Computed values

SiH(NMe2)3 adsorbed on bare wurtzite ZnO(10-10), coverage 0.75 per nm², reacted: split into SiC6H18N3 (on O and Zn) and H (on Zn), 1 Si-H bond opened by RPBE-D3//r2SCAN+rVV10 (remark: not checked against measurements; other products may be lower) => adsorption energy with surface reaction, referenced to the gas-phase molecule (exothermic negative) -2.69 eV